Calculated properties

Compound; Symmetry; System; Theory; Remark; Result
KAgO2; No. 63; -; MACE-MPA-0 (machine-learned potential); -; ΔHf -0.82 eV per atom
indium sulfide bromide; No. 12; -; r²SCAN+D3(BJ); without LO-TO splitting; highest phonon wavenumber at q = 0 (without LO–TO splitting) 321 cm^-1
CaVSb2; No. 160; -; LAK; -; "DOS within ~0.2 eV of EF 0.657 states/eV per atom; mean Fermi speed 3.475 10⁵ m/s; spin polarization P close to the Fermi level 42.83 %; highest spin magnetic moment among all atomic sites 2.109 μ_B"
MnFe2Pt3; P2/m; -; PBEsol+DMFT; not the ground state; "largest long-lived d-shell local moment in the paramagnetic state 3.744 μ_B; max. instantaneous d moment 3.880 μ_B"
HfZrTa2V4Ge4; I4mm; -; HSE06; -; calculated band gap 0.00 eV
Cd2SeTe; No. 156; -; PBEsol; -; "G_VRH 14.10 GPa; VRH-averaged elastic modulus E 38.38 GPa; C11 65.82 GPa; C12 38.20 GPa; C13 32.34 GPa"
Si2TeS3; No. 8; -; r²SCAN+D3(BJ); -; cell volume per atom 27.8 Å3/atom
Li2HgSiSe4; I-4; -; LDA; doubtful; harmonic mean of the directional hole effective masses 0.483 mₑ
GaSb2O4Br; No. 123; same cell size and shape as InSb2O4Br; HSE06; -; "calculated direct gap Eg,dir 2.473 eV; median optical transition energy E_med 6.757 eV"
TaRuFe4; F-43m; -; PBEsol; -; "DOS within ~0.2 eV of EF 1.274 states/eV per atom; spin polarization P close to the Fermi level -3.97 %; G_VRH 126.7 GPa; VRH-averaged elastic modulus E 323.6 GPa; C11 377.0 GPa; C12 173.8 GPa"
Li2InBiTe4; No. 10; -; PET-OMAD-S (machine-learned potential); without LO-TO splitting; highest phonon wavenumber at q = 0 (without LO–TO splitting) 231 cm^-1
Zn3AsBr3; Pm; -; r²SCAN+D3(BJ); -; static k value 8.4